Task: estimate the r2SCAN+rVV10 result for the reaction SiH3Cl(g) → SiH2Cl* + H* (dissociative adsorption) at neighbouring atoms of two dimers in one row (bare Ge and bare Ge) on clean Si(001) 2×1 (2.36 nm² supercell).
Answer: TS distance between the Si and Ge atoms that become bonded 2.68 Å, TS distance between the H and Ge atoms that become bonded 1.79 Å, transition-state interatomic distance of the Si–H bond broken in the reaction 1.70 Å and lower-bound estimate of the transition structure's imaginary frequency 119 cm-1

Q: What does r2SCAN+rVV10 give for the reaction SiH2Cl2(g) → SiHCl2* + H* (dissociative adsorption) at two bonded surface atoms (bare Ge and bare Ge) on otherwise H-saturated Ge(110) (1.36 nm² supercell)?
A: The TS distance between the Si and Ge atoms that become bonded is 2.69 Å, the TS distance between the H and Ge atoms that become bonded is 1.72 Å, the transition-state interatomic distance of the Si–H bond broken in the reaction is 1.71 Å and the lower-bound estimate of the transition structure's imaginary frequency is 133 cm-1.